Calculated properties

According to r2SCAN meta-GGA, an ordered alloy with Mg on 1 of 16 Si sites in Si (Fd-3m) (neutral Si15Mg cell of symmetry F-43m, in tension along [111], other stresses relaxed) has a bond length d of the most stretched Si–Si pair at a tensile strain of 12.5% of 2.651 Å, a bond length d of the most stretched Si–Si pair at a tensile strain of 15% of 2.741 Å, a bond length d of the most stretched Si–Si pair at a tensile strain of 17.5% of 2.872 Å and a bond length d of the most stretched Si–Si pair at a tensile strain of 20% of 3.038 Å.